{"formula": "monoclinic KV(SO₄)₂", "sg": "C2/m", "xc": "r²SCAN", "calculated band gap [eV]": 0.57}
{"formula": "rhombohedral sodium lanthanum disulfide (NaLaS₂)", "sg": "R3m", "xc": "HSE", "calculated band gap [eV]": 3.38}
{"formula": "tetragonal ErCuAs₂", "sg": "P4/nmm", "xc": "r²SCAN", "remark": "4f levels left out", "calculated band gap [eV]": 0.00}
{"formula": "orthorhombic Ti₃RhIr₂Bi₃", "sg": "Imm2", "xc": "HSE", "calculated band gap [eV]": 1.54}
{"formula": "monoclinic KAgFe₂Te₄", "sg": "P2", "xc": "HSE", "calculated band gap [eV]": 1.17}
{"formula": "CsH", "sg": "Cmcm", "measured": "CsH (Fm-3m): band gap = 4.4 eV (at zero pressure)", "xc": "HSE", "calculated band gap [eV]": 3.46}
{"formula": "La2SnSe4", "sg": "I-42d", "case": "start: r²SCAN", "xc": "GW (G0W0 from r2SCAN)", "calculated band gap [eV]": 2.18}
{"formula": "orthorhombic HgBrF", "sg": "Pnma", "xc": "HSEsol", "calculated band gap [eV]": 3.25}
{"formula": "orthorhombic monofluorosilane (SiH₃F)", "sg": "Cmc2₁", "xc": "HSE", "calculated band gap [eV]": 7.14}
{"formula": "Cu2ZnGeSe4", "sg": "Pmn21", "measured": "Cu2ZnGeSe4 (phase not stated): band gap = 1.63 eV (direct)", "xc": "HSE", "calculated band gap [eV]": 0.94}
{"formula": "LiCo2Ga", "sg": "Fm-3m", "xc": "GGA-PBE", "calculated band gap [eV]": 0.00}
{"formula": "ZrMoRu2", "sg": "Fm-3m", "xc": "r²SCAN", "calculated band gap [eV]": 0.00}
{"formula": "rhombohedral Li₂Be(CO₃)₂", "sg": "R3", "xc": "HSE", "calculated band gap [eV]": 4.37}
{"formula": "cubic Ba₂LuPaO₆", "sg": "Fm3̄m", "xc": "r²SCAN", "calculated band gap [eV]": 3.62}
{"formula": "orthorhombic TlCd₂GaTe₄", "sg": "Ama2", "xc": "HSE", "calculated band gap [eV]": 2.16}
{"formula": "KCaSb", "sg": "P4/nmm", "xc": "r²SCAN", "calculated band gap [eV]": 1.94}
{"formula": "triclinic Na₃GdMn₂O₆", "sg": "P1̄", "xc": "r2SCAN+U+rVV10", "calculated band gap [eV]": 2.21}
{"formula": "Pb2(BO3)I", "sg": "P321", "xc": "HSE", "calculated band gap [eV]": 3.90}
{"formula": "cubic CsNbN₂", "sg": "Fd3̄m", "xc": "HSE", "calculated band gap [eV]": 2.60}
{"formula": "orthorhombic SbO₂F", "sg": "Pnma", "xc": "r²SCAN", "calculated band gap [eV]": 2.24}
{"formula": "Ca2Y2Te5", "sg": "R-3m", "xc": "DD-RSH-CAM with spin-orbit coupling", "calculated band gap [eV]": 1.80}
{"formula": "tetragonal Bi₂ThO₄F₂", "sg": "I4/mmm", "xc": "HSE", "calculated band gap [eV]": 3.74}
{"formula": "orthorhombic lutetium orthotantalate (LuTaO₄)", "sg": "Pnc2", "xc": "r2SCANh", "calculated band gap [eV]": 5.14}
{"formula": "monoclinic Rb₃LaF₆", "sg": "P2₁/c", "xc": "HSE", "calculated band gap [eV]": 8.10}